crystal & space group & system & theory & result \\
\hline
Sc5Zr2Ta3Os10 & R3m & (10-11) surface & r2SCAN & E$_{surf}$ 2.99 J m-2 \\
YHfPt$_6$ intermetallic & R$\bar{3}$m & (0001) surface plane & the study of adsorption in HSE06+D4 (starting from r²SCAN's structures) & adsorption energy ΔE_O calculated with HSE06+D4 0.60 eV \\